Task: estimate the r2SCAN result for an O atom (bonded to 1 In and 3 Ga; to 1 In and 2 Ga without the defect; 2.75 Å from the defect) at an O vacancy holding one H (charge -1; as H on metal; the missing O was bonded to 3 In and 1 Ga; nearest metals Ga at 1.8 Å, In at 2.2 Å, In at 2.4 Å, In at 2.7 Å and Ga at 2.8 Å) in amorphous In-Ga oxide (In:Ga = 1:2) (remark: not checked against measurements; a learned potential made the glass; metals trap two of the electrons, and in HSE06 such forms are almost never as stable as charge +1; includes a lasting rearrangement of the glass; without the cell's charged background, about 0.2 eV higher per unit of positive charge; with the core hole its sign may differ).
Answer: ΔE_B(O 1s, initial state) with respect to the pristine-film O average 0.02 eV and initial-state contribution to the O 1s binding energy shift, referenced to the same atom with no defect present 0.19 eV

Task: estimate the r2SCAN result for an O atom (bonded to 1 In, 1 Ga and 1 Zn; 2.25 Å from the defect) at interstitial H (charge +1; as a hydroxyl; nearest metals Ga at 2.4 Å, In at 2.6 Å, Zn at 2.7 Å, Ga at 2.9 Å and Zn at 3.4 Å) in low-density amorphous structure of InGaZnO₄ at 5.24 grams per cubic centimetre (remark: not checked against measurements; a learned potential made the glass; without the cell's charged background, about 0.2 eV higher per unit of positive charge; with the core hole its sign may differ).
Answer: ΔE_B(O 1s, initial state) with respect to the pristine-film O average 0.24 eV and initial-state contribution to the O 1s binding energy shift, referenced to the same atom with no defect present 0.41 eV

Task: estimate the r2SCAN result for an O atom (bonded to 2 In and 1 Ga; 3.94 Å from the defect) at interstitial H (charge +1; as a hydroxyl; nearest metals Ga at 2.2 Å, Zn at 2.4 Å, Ga at 2.7 Å, In at 2.8 Å and In at 2.9 Å) in amorphous In-Ga-Zn oxide (In:Ga:Zn = 1:4:1) (remark: not checked against measurements; a learned potential made the glass; without the cell's charged background, about 0.2 eV higher per unit of positive charge; with the core hole its sign may differ).
Answer: ΔE_B(O 1s, initial state) with respect to the pristine-film O average 0.25 eV and initial-state contribution to the O 1s binding energy shift, referenced to the same atom with no defect present 0.13 eV

Task: estimate the r2SCAN result for an O atom (neighbours In at 2.15 Å (which has 5 O), In at 2.16 Å (6 O), In at 2.16 Å (6 O), In at 2.33 Å (6 O); 2.38 Å from the defect) at interstitial H (charge -1; as H on metal; nearest metals In at 1.7 Å, In at 2.2 Å, In at 2.6 Å, In at 2.8 Å and In at 2.9 Å) in In₂O₃ in the amorphous phase (remark: not checked against measurements; a learned potential made the glass; usually not the lowest form at this charge; without the cell's charged background, about 0.2 eV higher per unit of positive charge; with the core hole its sign may differ).
Answer: ΔE_B(O 1s, initial state) with respect to the pristine-film O average -0.29 eV and initial-state contribution to the O 1s binding energy shift, referenced to the same atom with no defect present -0.92 eV

Task: estimate the r2SCAN result for an O atom (bonded to 1 In and 3 Zn; 3.07 Å from the defect) at an O vacancy holding two H (charge +2; as one H on metal and a hydroxyl; the missing O was bonded to 3 In and 1 Zn; nearest metals In at 2.0 Å, Zn at 2.3 Å, In at 2.4 Å, In at 2.8 Å and Zn at 2.8 Å) in amorphous indium gallium zinc oxide with an atomic ratio of In:Ga:Zn = 2:1:3 (remark: not checked against measurements; a learned potential made the glass; without the cell's charged background, about 0.2 eV higher per unit of positive charge; with the core hole its sign may differ).
Answer: ΔE_B(O 1s, initial state) with respect to the pristine-film O average -0.48 eV and initial-state contribution to the O 1s binding energy shift, referenced to the same atom with no defect present 0.18 eV

Task: estimate the r2SCAN result for an O atom (bonded to 1 In, 1 Ga and 1 Zn; 3.15 Å from the defect) at an O vacancy (charge 0; the missing O was bonded to 3 Zn; nearest metals Zn at 1.6 Å, Zn at 1.7 Å, Zn at 2.1 Å, Zn at 3.0 Å and Zn at 3.0 Å) in amorphous indium gallium zinc oxide with an atomic ratio of In:Ga:Zn = 1:1:4 (remark: not checked against measurements; a learned potential made the glass; with the core hole its sign may differ).
Answer: ΔE_B(O 1s, initial state) with respect to the pristine-film O average -0.38 eV and initial-state contribution to the O 1s binding energy shift, referenced to the same atom with no defect present 0.21 eV

Task: estimate the r2SCAN result for an O atom (bonded to 2 In and 2 Zn; 2.92 Å from the defect) at interstitial H (charge -1; as H on metal; nearest metals In at 1.8 Å, In at 1.9 Å, Zn at 2.8 Å, Ga at 2.9 Å and Zn at 3.2 Å) in amorphous indium gallium zinc oxide with an atomic ratio of In:Ga:Zn = 5:1:3 (remark: not checked against measurements; a learned potential made the glass; usually not the lowest form at this charge; without the cell's charged background, about 0.2 eV higher per unit of positive charge; with the core hole its sign may differ).
Answer: ΔE_B(O 1s, initial state) with respect to the pristine-film O average 0.07 eV and initial-state contribution to the O 1s binding energy shift, referenced to the same atom with no defect present 0.20 eV

Q: What does r2SCAN give for an O atom (bonded to 3 Ga; 2.67 Å from the defect) at an O vacancy holding one H (charge +1; as H on metal; the missing O was bonded to 3 Ga; nearest metals Ga at 1.5 Å, Ga at 1.9 Å, Ga at 3.4 Å, Ga at 3.6 Å and Ga at 3.6 Å) in amorphous oxide of In and Ga in the atomic ratio 1:5 (remark: not checked against measurements; a learned potential made the glass; includes a lasting rearrangement of the glass; without the cell's charged background, about 0.2 eV higher per unit of positive charge; with the core hole its sign may differ)?
A: The ΔE_B(O 1s, initial state) with respect to the pristine-film O average is 0.35 eV and the initial-state contribution to the O 1s binding energy shift, referenced to the same atom with no defect present is 0.19 eV.

Task: estimate the r2SCAN result for an O atom (bonded to 2 Ga and 2 Zn; 3.39 Å from the defect) at an O vacancy (charge 0; the missing O was bonded to 2 Ga and 1 Zn; nearest metals Ga at 1.6 Å, Ga at 1.9 Å, Zn at 2.6 Å, Ga at 3.0 Å and Ga at 3.1 Å) in amorphous indium gallium zinc oxide with an atomic ratio of In:Ga:Zn = 1:2:1 (remark: not checked against measurements; a learned potential made the glass; with the core hole its sign may differ).
Answer: ΔE_B(O 1s, initial state) with respect to the pristine-film O average 0.64 eV and initial-state contribution to the O 1s binding energy shift, referenced to the same atom with no defect present -0.16 eV

Task: estimate the r2SCAN result for an O atom (bonded to 3 In; 2.59 Å from the defect) at an O vacancy holding two H (charge 0; as two H on metals; the missing O was bonded to 3 In and 1 Zn; nearest metals In at 2.0 Å, Zn at 2.1 Å, In at 2.2 Å, In at 2.3 Å and Zn at 3.6 Å) in amorphous indium gallium zinc oxide with an atomic ratio of In:Ga:Zn = 2:1:2 (remark: not checked against measurements; a learned potential made the glass; with the core hole its sign may differ).
Answer: ΔE_B(O 1s, initial state) with respect to the pristine-film O average -0.33 eV and initial-state contribution to the O 1s binding energy shift, referenced to the same atom with no defect present 0.25 eV

Task: estimate the r2SCAN result for an O atom (bonded to 2 In and 1 Ga; to 3 In and 1 Ga without the defect; 3.14 Å from the defect) at an O vacancy holding one H (charge -1; as H on metal; the missing O was bonded to 4 In; nearest metals In at 1.9 Å, In at 2.1 Å, In at 2.4 Å, In at 2.9 Å and Ga at 3.5 Å) in amorphous indium gallium zinc oxide with an atomic ratio of In:Ga:Zn = 3:2:1 (remark: not checked against measurements; a learned potential made the glass; it may ionize in a larger cell; metals trap two of the electrons, and in HSE06 such forms are almost never as stable as charge +1; without the cell's charged background, about 0.2 eV higher per unit of positive charge; with the core hole its sign may differ).
Answer: ΔE_B(O 1s, initial state) with respect to the pristine-film O average -0.49 eV and initial-state contribution to the O 1s binding energy shift, referenced to the same atom with no defect present -0.06 eV

Q: What does r2SCAN give for an O atom (bonded to 4 Zn; 3.99 Å from the defect) at interstitial H (charge -1; as H on metal; nearest metals Zn at 1.6 Å, Zn at 1.7 Å, Ga at 2.5 Å, Zn at 2.9 Å and Zn at 2.9 Å) in amorphous oxide of Ga and Zn in the atomic ratio 1:2 (remark: not checked against measurements; a learned potential made the glass; usually not the lowest form at this charge; includes a lasting rearrangement of the glass; without the cell's charged background, about 0.2 eV higher per unit of positive charge; with the core hole its sign may differ)?
A: The ΔE_B(O 1s, initial state) with respect to the pristine-film O average is -0.10 eV and the initial-state contribution to the O 1s binding energy shift, referenced to the same atom with no defect present is -0.08 eV.

Task: estimate the r2SCAN result for an O atom (bonded to 1 Ga and 3 Zn; 2.65 Å from the defect) at an O vacancy holding one H (charge +1; as H on metal; the missing O was bonded to 2 Ga and 1 Zn; nearest metals Ga at 1.9 Å, Ga at 2.0 Å, Zn at 2.6 Å, Zn at 3.0 Å and Zn at 3.4 Å) in amorphous Ga-Zn oxide (Ga:Zn = 1:5) (remark: not checked against measurements; a learned potential made the glass; without the cell's charged background, about 0.2 eV higher per unit of positive charge; with the core hole its sign may differ).
Answer: ΔE_B(O 1s, initial state) with respect to the pristine-film O average 0.87 eV and initial-state contribution to the O 1s binding energy shift, referenced to the same atom with no defect present 0.31 eV

Task: estimate the r2SCAN result for an O atom (bonded to 4 In; 3.71 Å from the defect) at an O vacancy holding one H (charge +1; as H on metal; the missing O was bonded to 2 In and 2 Zn; nearest metals Zn at 1.8 Å, Zn at 2.0 Å, In at 2.1 Å, In at 3.0 Å and In at 3.7 Å) in amorphous oxide of In and Zn in the atomic ratio 2:1 (remark: not checked against measurements; a learned potential made the glass; includes a lasting rearrangement of the glass; without the cell's charged background, about 0.2 eV higher per unit of positive charge; with the core hole its sign may differ).
Answer: ΔE_B(O 1s, initial state) with respect to the pristine-film O average -0.19 eV and initial-state contribution to the O 1s binding energy shift, referenced to the same atom with no defect present 0.05 eV

Task: estimate the r2SCAN result for an O atom (neighbours Ga at 1.96 Å (which has 5 O), In at 2.11 Å (6 O), In at 2.19 Å (6 O), In at 2.27 Å (5 O); 2.09 Å from the defect) at an O vacancy (charge 0; the missing O was bonded to 2 In and 2 Ga; nearest metals Ga at 1.3 Å, In at 1.9 Å, In at 2.2 Å, Ga at 2.6 Å and Ga at 3.6 Å) in amorphous oxide of In and Ga in the atomic ratio 1:1 (remark: not checked against measurements; a learned potential made the glass; with the core hole its sign may differ).
Answer: ΔE_B(O 1s, initial state) with respect to the pristine-film O average 0.11 eV and initial-state contribution to the O 1s binding energy shift, referenced to the same atom with no defect present 0.65 eV

Task: estimate the r2SCAN result for an O atom (bonded to 2 In and 3 Zn; to 2 In and 2 Zn without the defect; 3.61 Å from the defect) at an O vacancy holding two H (charge 0; as two H on metals; the missing O was bonded to 1 In and 3 Zn; nearest metals Zn at 1.9 Å, Zn at 2.0 Å, In at 2.1 Å, Zn at 2.7 Å and Zn at 2.9 Å) in amorphous oxide of In and Zn in the atomic ratio 1:2 (remark: not checked against measurements; a learned potential made the glass; with the core hole its sign may differ).
Answer: ΔE_B(O 1s, initial state) with respect to the pristine-film O average 0.00 eV and initial-state contribution to the O 1s binding energy shift, referenced to the same atom with no defect present 0.46 eV